Simulation summary

When an In atom (bonded to 4 O; to 5 O without the defect; 2.58 Å from the defect) at an O vacancy (charge 0; the missing O was bonded to 2 In and 1 Ga; nearest metals Ga at 1.2 Å, In at 1.8 Å, In at 2.6 Å, Ga at 3.3 Å and Zn at 3.6 Å) in low-density amorphous structure of InGaZnO4 at 5.53 grams per cubic centimetre is calculated with r2SCAN meta-GGA (remark: such values missed their lab check, which had only other elements; a learned potential made the glass; the sign means little, as η is near 1), the C_Q (e²qQ/h) of ¹¹⁵In is -154 MHz and the EFG asymmetry parameter η is 1.